Simulation summary

formula; system; method; remark; result
Ge–H bond oxidation in Ge(GeH3)(OH)2-H (Ge cluster model) by aqueous HO2⁻; 3 further explicit waters, etchant at 1 mol/L, an alternative to the lowest path found, one-step oxidation; PBE0-D3(BJ)/SMD//B3LYP-D4; "this method missed its lab check; ωB97M-V's barriers for Ge and SiGe are far above those from measured etch rates"; free energy of activation ΔG_act (25 °C, max. rise from reactants or any prior minimum) 100.9 kJ/mol
scission of the silicon–oxygen bond in Si(OH)3-OGe(OH)3 (a molecular model for the oxide of SiGe) by H3PO4 in water; 3 further explicit waters, etchant at 1 mol/L, associative path; ωB97M-V/C-PCM//B3LYP-D4; this method missed its lab check; "free energy of activation ΔG_act (25 °C, max. rise from reactants or any prior minimum) 67.7 kJ/mol; common logarithm of the transition-state theory (TST) rate per bond per second in 1 molar etchant at 25 °C 0.9"
aqueous Ta-O scission with HBr as the etching species (TaO(OH)2-OTaO(OH)2 cluster for Ta2O5); 3 further explicit waters, etchant at 1 mol/L, its parts already together, a path on which the metal first binds the new group; PBE0-D3(BJ)/SMD//B3LYP-D4; "this method missed its lab check; the metal has fewer neighbors than in many solids, so may react far more easily than its film; the metal may hold too few waters; ωB97M-V's barriers on metals are below measured ones; forms with a further bridge, which can be much lower, were left out"; "maximum Gibbs energy rise from the reactants or any on- or off-path minimum to a later transition state at 25 °C 56.2 kJ/mol; log10 of the reaction rate per bond in 1/s from the Eyring equation at 25 °C with the preassociated etchant complex at 1 M 2.9"
aqueous Si-N scission with H3PO4 as the etching species (Si(CH3)3-NHSiH3 cluster for SiCN); 3 further explicit waters, etchant at 1 mol/L, direct path with no adduct; LC-ωPBE-D3(BJ)/SMD//B3LYP-D4; "this method missed its lab check; ωB97M-V's Si-N barriers are far below those from measured etch rates"; "free energy of activation ΔG_act (25 °C, max. rise from reactants or any prior minimum) 46.9 kJ/mol; common logarithm of the transition-state theory (TST) rate per bond per second in 1 molar etchant at 25 °C 4.6"
aqueous cleavage of the Si-H bond of Si-H on the dimer of a nine-atom cage cut from Si(100) and capped with H (a cluster model of silicon) by F⁻; 3 further explicit waters, etchant at 1 mol/L, associative path; ωB97M-V/SMD//B3LYP-D4; "this method missed its lab check; B3LYP-D4 and ωB97M-V disagree, so the saddle may be misplaced; a lower path may exist"; "free energy of activation ΔG_act (25 °C, max. rise from reactants or any prior minimum) 146.6 kJ/mol; common logarithm of the transition-state theory (TST) rate per bond per second in 1 molar etchant at 25 °C -12.9; decimal logarithm of the second-order Eyring rate coefficient per bond in dm³ mol⁻¹ s⁻¹ at 25 °C and infinite dilution -12.9"
aqueous Si-C hydrolysis of low-k OSG (cluster model Si(OSiH3)(OH)2-CH3); 3 further explicit waters, in pure water, associative path; LC-ωPBE-D3(BJ)/SMD//B3LYP-D4; "this method missed its lab check; a lower path may exist"; "free energy of activation ΔG_act (25 °C, max. rise from reactants or any prior minimum) 202.6 kJ/mol; per-bond log10 TST rate (rate in s⁻¹) in water alone at T = 25 °C -22.7"
aqueous Si-O scission with NH2O⁻ as the etching species (SiF3-OSi(OH)3 cluster for SiO2); 3 further explicit waters, etchant at 1 mol/L, associative path; ωB97M-V/C-PCM//B3LYP-D4; this method missed its lab check; "maximum Gibbs energy rise from the reactants or any on- or off-path minimum to a later transition state at 25 °C 55.1 kJ/mol; common logarithm of the transition-state theory (TST) rate per bond per second in 1 molar etchant at 25 °C 3.1"
H3PO4-mediated Si–O bond hydrolysis in SiF3–OSi(OH)3 (SiO2 cluster model) in water; 3 further explicit waters, etchant at 1 mol/L, associative path; LC-ωPBE-D3(BJ)/SMD//B3LYP-D4; this method missed its lab check; "free energy of activation ΔG_act (25 °C, max. rise from reactants or any prior minimum) 40.7 kJ/mol; common logarithm of the transition-state theory (TST) rate per bond per second in 1 molar etchant at 25 °C 5.7"
cleavage of the Si–O bond in SiF3-OSi(CH3)3 (a model cluster for a silylated oxide or low-k dielectric) by aqueous HF2⁻; 3 further explicit waters, etchant at 1 mol/L, an alternative to the lowest path found, associative path; ωB97M-V/C-PCM//B3LYP-D4; "this method missed its lab check; rough, as a constrained structure stands in for a saddle"; free energy of activation ΔG_act (25 °C, max. rise from reactants or any prior minimum) 41.9 kJ/mol
H2PO4⁻-promoted Si–O bond hydrolysis of the SiO2 cluster model Si(OH)3-OSiH3 in water; 3 further explicit waters, etchant at 1 mol/L, an alternative to the lowest path found, associative path; r2SCAN-D4/SMD//B3LYP-D4; this method missed its lab check; free energy of activation ΔG_act (25 °C, max. rise from reactants or any prior minimum) 64.5 kJ/mol
aqueous cleavage of the Hf-O bond of Hf(OH)3-OTi(OH)3 (a cluster model of doped or mixed HfO2) by HF2⁻; 3 further explicit waters, etchant at 1 mol/L, an alternative to the lowest path found, a path on which the metal first binds the new group; r2SCAN-D4/SMD//B3LYP-D4; "this method missed its lab check; the vibrations don't confirm a saddle; the metal has fewer neighbors than in many solids, so may react far more easily than its film; the metal may hold too few waters; ωB97M-V's barriers on metals are below measured ones; forms with a further bridge, which can be much lower, were left out"; free energy of activation ΔG_act (25 °C, max. rise from reactants or any prior minimum) 79.3 kJ/mol
the aqueous cleavage of the Ge-Ge bond of GeH2(GeH3)-GeH3 (a cluster model of germanium) by F⁻; 3 further explicit waters, etchant at 1 mol/L, direct path with no adduct; r2SCAN-D4/SMD//B3LYP-D4; "this method missed its lab check; ωB97M-V's barriers for Ge and SiGe are far above those from measured etch rates"; "free energy of activation ΔG_act (25 °C, max. rise from reactants or any prior minimum) 148.2 kJ/mol; common logarithm of the transition-state theory (TST) rate per bond per second in 1 molar etchant at 25 °C -13.2"
aqueous cleavage of the Si-Si bond of SiH2(OH)-SiH2PH2 (a cluster model of phosphorus-doped silicon) by F⁻; 3 further explicit waters, etchant at 1 mol/L, associative path; ωB97M-V/SMD//B3LYP-D4; this method missed its lab check; "free energy of activation ΔG_act (25 °C, max. rise from reactants or any prior minimum) 49.5 kJ/mol; common logarithm of the transition-state theory (TST) rate per bond per second in 1 molar etchant at 25 °C 4.1; decimal logarithm of the second-order Eyring rate coefficient per bond in dm³ mol⁻¹ s⁻¹ at 25 °C and infinite dilution 4.1"
the aqueous cleavage of the Sn-O bond of Sn(OH)3-OGa(OH)2(H2O) (a cluster model of an oxide of In, Ga, Zn or Sn, such as IGZO or ITO) by H2O2 (keeping its O-O bond); 3 further explicit waters, etchant at 1 mol/L, an alternative to the lowest path found, a path on which the metal first binds the new group; PBE0-D3(BJ)/SMD//B3LYP-D4; "this method missed its lab check; the metal has fewer neighbors than in many solids, so may react far more easily than its film; the metal may hold too few waters; ωB97M-V's barriers on metals are below measured ones; forms with a further bridge, which can be much lower, were left out"; free energy of activation ΔG_act (25 °C, max. rise from reactants or any prior minimum) 44.2 kJ/mol
aqueous Al-O scission with HBr as the etching species (Al(OH)2(H2O)-OAl(OH)2(H2O) cluster for Al2O3); 3 further explicit waters, etchant at 1 mol/L, its parts already together, direct path with no adduct; PBE0-D3(BJ)/SMD//B3LYP-D4; "this method missed its lab check; the metal has fewer neighbors than in many solids, so may react far more easily than its film; the metal may hold too few waters; ωB97M-V's barriers on metals are below measured ones; forms with a further bridge, which can be much lower, were left out"; "free energy of activation ΔG_act (25 °C, max. rise from reactants or any prior minimum) 53.8 kJ/mol; log10 of the reaction rate per bond in 1/s from the Eyring equation at 25 °C with the preassociated etchant complex at 1 M 3.4"
aqueous Si-Ge scission with HF2⁻ as the etching species (SiHF2-GeH3 cluster for SiGe); 3 further explicit waters, etchant at 1 mol/L, associative path; PBE0-D3(BJ)/SMD//B3LYP-D4; "this method missed its lab check; ωB97M-V's barriers for Ge and SiGe are far above those from measured etch rates"; "free energy of activation ΔG_act (25 °C, max. rise from reactants or any prior minimum) 40.7 kJ/mol; common logarithm of the transition-state theory (TST) rate per bond per second in 1 molar etchant at 25 °C 5.7"
the aqueous cleavage of the Si-H bond of Si(SiH3)(SnH3)(OH)-H (a cluster model of SiGeSn) by HF2⁻; 3 further explicit waters, etchant at 1 mol/L, direct path with no adduct; ωB97M-V/SMD//B3LYP-D4; "this method missed its lab check; a lower path may exist"; "free energy of activation ΔG_act (25 °C, max. rise from reactants or any prior minimum) 120.5 kJ/mol; common logarithm of the transition-state theory (TST) rate per bond per second in 1 molar etchant at 25 °C -8.3; decimal logarithm of the second-order Eyring rate coefficient per bond in dm³ mol⁻¹ s⁻¹ at 25 °C and infinite dilution -8.3"
reaction of the F⁻ anion with the silicon nitride model compound Si(NH2)F2-N(SiH3)2 to break the Si–N bond under aqueous conditions; 3 further explicit waters, etchant at 1 mol/L, an alternative to the lowest path found, associative path; ωB97M-V/C-PCM//B3LYP-D4; "this method missed its lab check; ωB97M-V's Si-N barriers are far below those from measured etch rates"; free energy of activation ΔG_act (25 °C, max. rise from reactants or any prior minimum) 70.6 kJ/mol
breaking of the boron–oxygen bond of B(OH)2–OSi(OH)3, a molecular model of borosilicate glass, by solvent water with the aid of H2SO4; 3 further explicit waters, etchant at 1 mol/L, its parts already together, an alternative to the lowest path found, associative path; LC-ωPBE-D3(BJ)/SMD//B3LYP-D4; this method missed its lab check; free energy of activation ΔG_act (25 °C, max. rise from reactants or any prior minimum) 58.0 kJ/mol
aqueous-phase H2O2 oxidation of the Si-H bond in SiH2F-H; 3 further explicit waters, etchant at 1 mol/L, an alternative to the lowest path found, multistep oxidation; ωB97M-V/C-PCM//B3LYP-D4; "this method missed its lab check; rough, as a constrained structure stands in for a saddle"; free energy of activation ΔG_act (25 °C, max. rise from reactants or any prior minimum) 108.1 kJ/mol
aqueous reaction of water with the SiCN model cluster Si(NH2)3-NHCH3 that breaks the Si–N bond; 3 further explicit waters, in pure water, associative path; r2SCAN-D4/SMD//B3LYP-D4; "this method missed its lab check; ωB97M-V's Si-N barriers are far below those from measured etch rates"; "free energy of activation ΔG_act (25 °C, max. rise from reactants or any prior minimum) 53.3 kJ/mol; per-bond log10 TST rate (rate in s⁻¹) in water alone at T = 25 °C 3.5"
breaking of the Si-C bond in a cluster model of SiC or SiCO, Si(OH)3-C(SiH3)3, through acid hydrolysis with H3O⁺ in water; 3 further explicit waters, etchant at 1 mol/L, an alternative to the lowest path found, direct path with no adduct; LC-ωPBE-D3(BJ)/SMD//B3LYP-D4; "this method missed its lab check; probably too high, as the hydronium must stay beside the bond"; free energy of activation ΔG_act (25 °C, max. rise from reactants or any prior minimum) 192.1 kJ/mol
aqueous cleavage of the Si-O bond of Si(OH)3-OPO(OH)2 (a cluster model of phosphosilicate glass) by water (helped by H3PO4); 3 further explicit waters, etchant at 1 mol/L, associative path; r2SCAN-D4/SMD//B3LYP-D4; this method missed its lab check; "free energy of activation ΔG_act (25 °C, max. rise from reactants or any prior minimum) 51.4 kJ/mol; common logarithm of the transition-state theory (TST) rate per bond per second in 1 molar etchant at 25 °C 3.8"
germanium–chlorine bond hydrolysis in Ge(OH)3-Cl by liquid water; 3 further explicit waters, in pure water, associative path; ωB97M-V/SMD//B3LYP-D4; this method missed its lab check; "free energy of activation ΔG_act (25 °C, max. rise from reactants or any prior minimum) 28.2 kJ/mol; per-bond log10 TST rate (rate in s⁻¹) in water alone at T = 25 °C 7.9"